First-principles data

r2SCAN meta-GGA predicts that Nb6VCr (I4/mmm) has a Nb 4d orbital occupancy per atom of 4.3, a normalized first moment of the occupied Nb 4d projected density of states about E$_{F}$ of -1.83 eV, a V 3d orbital occupancy per atom of 3.8, a normalized first moment of the occupied V 3d projected density of states about E$_{F}$ of -1.53 eV, a Cr 3d orbital occupancy per atom of 5.0 and a normalized first moment of the occupied Cr 3d projected density of states about E$_{F}$ of -1.84 eV.